Crystal & Space group & System & Functional & Calculated E$_{g}$ [eV] \\
\hline
Al$_{2}$HfF$_{8}$ & C2/m & +2% equibiaxial strain in (010), other strain components zero & evGW@r²SCAN & 7.6 \\
WPt2Se3Te3 & Cm & at 4 GPa & HSE12s+SOC & 0.0 \\
BaMoPO6 & P-31c, #163 & with the lattice vectors of BaMoAsO6 & DFT-HSE06 & 2.4 \\
Mg2Ti2Ir2InAl & P-4m2 & -1% biaxial strain in the (001) plane & evGW0@r²SCAN & 1.1 \\
Bi$_{2}$SnBa$_{2}$ & Cmc2$_{1}$ & - & DFT-HSE06 & 0.3 \\
CdCoAl4O8 & F-43m & on the lattice of CoCuAl4O8 & DFT-HSE06 & 4.8 \\
ZrScTi2Ni8In4 & I4/mmm & - & DFT-r2SCAN & 0.0 \\
C$_{4}$N$_{4}$O$_{4}$Sn & P2$_{1}$/c & - & B3LYP & 5.9 \\